DFT results

When a V_Hf^0 center in Hf2CO (R-3m, rhombohedral) (pure-element reservoirs, 28-atom supercell) is calculated with MACE-MPA-0 (machine-learned potential), the E_form is 2.5 eV.
When 6H-perovskite NaBa3Ru2O9 is calculated with PBE (remark: not the ground state), the calculated E_gap (HOMO-LUMO) is 0.000 eV.
We ran PBE on Pd2In3 (P-3m1) (remark: doubtful) and found that its near-Fermi-level density of states (DOS, window half-width ≈ 0.4 eV) is 0.343 states/eV per atom.
When AlInB2O6 (R-3, rhombohedral) is calculated with LAK, the conduction-band effective mass is 0.61 m₀.
When a slab model of the (10-10) surface of InSb (indium antimonide) (about 12 Å thick, with arsenic in place of the outermost antimony) is calculated with HSEsol, the electron affinity is 4.1 eV.
When HfTi2N3 (I4/mmm, tetragonal) is calculated with PET-MAD-S 1.6 (machine-learned potential), the volume per atom is 10 Å3/atom.
We ran vdW-DF-C09 on a Ta_Nb center in NbMoB4 (P6/mmm, hexagonal) (substituted fraction x = 1/4) and found that its near-Fermi-level density of states (DOS, window half-width ≈ 0.4 eV) is 0.379 states/eV per atom.
We ran rev-vdW-DF2 on Sb substituting for Mo in WMoSe2Te2 (P-6m2) (1 in 4) and found that its a is 3.385 angstrom, its unit-cell parameter c is 14.25 angstrom, its average bond length at the dopant site (6 nearest neighbors) is 2.954 angstrom and its ΔV_atom/V_atom is 4.895 %.
We ran PBEsol on a Si_Ge^0 center in ordered Ge0.25Si0.75O2 (P2/m, monoclinic) (supercell of 48 atoms) and found that its average nearest-neighbor outward relaxation at the defect site is -0.072 angstrom and its displacement d_max of the most displaced host atom is 0.081 angstrom.
We ran rSCAN on Ta2VC3 (Immm, orthorhombic) and found that its near-Fermi-level density of states (DOS, window half-width ≈ 0.4 eV) is 0.445 states/eV per atom.
When a (100) slab of WVO4 (Cmmm, orthorhombic) (6.6 Å thick film) is calculated with r2SCAN (remark: not the ground state; doubtful: it includes the strain energy of another functional's geometry), the surface energy γ is 1.0 J/m².
When Cs4NaAgTa2S8 (F222, orthorhombic) is calculated with PBEsol, the average distance from Na to its 4 nearest neighbors is 2.643 angstrom.